Calculated properties

NbCr2RuN2 [P4mm]
functional: DFT-PBE
E_form: -0.2 eV/atom

Pd4SnPbGe2 [P21], 2 + 2 superlattice
functional: PET-OMat-S (machine-learned potential)
E_form: -0.4 eV/atom

rutile tungsten dioxide [P42/mnm]
functional: DFT (r2SCAN)
remark: doubtful: it includes the strain energy of another functional's geometry
E_form: -2.0 eV/atom
expt.: WO2 (P21/c): formation enthalpy -587 kJ/mol

ordered SnPbSSe0.5Te0.5 [Pm], 2 + 2 superlattice
functional: DFT (LDA)
remark: doubtful: it includes the strain energy of another functional's geometry
E_form: -0.4 eV/atom